Computed values

crystal & space group & system & method & remark & result & measured \\
\hline
cubic Ga1 Lu1 Ni4 & F-43m, no. 216 & - & DFT-PBEsol & - & Drude plasma energy (mean over directions) 3.561 eV; resistivity times mean free path, ρλ (mean over directions) 11.04 10⁻¹⁶ Ω m²; Poisson's ratio (Hill average) 0.352; longitudinal speed of sound in a polycrystal 4.811 km/s; transverse speed of sound in a polycrystal 2.299 km/s; elastic Debye temperature 328.1 K & - \\
tetragonal Ag1 As2 Sb1 & I-42d, no. 122 & - & MACE-MPA-0 (machine-learned potential) & without LO-TO splitting & top optical phonon 200 cm-1 & - \\
hexagonal B6 Hf2 Si1 & P6/mmm, no. 191 & - & MS2 & - & energy of formation -0.4 eV/atom & - \\
cristobalite-type BAsO4 & - & +2.4% biaxial strain in the (110) plane, other dimensions held & PET-MAD-S 1.6 (machine-learned potential) & without LO-TO splitting & top optical phonon 964 cm-1 & - \\
tetragonal Ag1 In1 Sn2 & P4/mmm, no. 123 & - & RPA@r2SCAN & - & energy of formation 0.1 eV/atom & - \\
trigonal Ge2 Sb1 Sc1 Se5 & P3m1, no. 156 & - & rVV10 & - & bulk modulus 34 GPa & - \\
orthorhombic As2 O3 & Fdd2, no. 43 & - & DFT-r2SCAN & - & static permittivity 6 & As2 O3 (senarmontite type, Fd-3m): static permittivity = 3.3 \\
Al2TeSSe & Cc & - & SCAN0 & - & computed smallest direct gap 4.226 eV & - \\